Stillinger-Weber (force field) predicts that HgS₂Zn (P3m1) (-1.5% uniaxial strain parallel to [112̄0]) (remark: without LO-TO splitting) has a highest phonon wavenumber at q = 0 (without LO–TO splitting) of 452 cm⁻¹.
MACE-MPA-0 (machine-learned potential) predicts that CoGe₄Ni (P4/nmm) (remark: without LO-TO splitting) has a highest phonon wavenumber at q = 0 (without LO–TO splitting) of 225 cm⁻¹.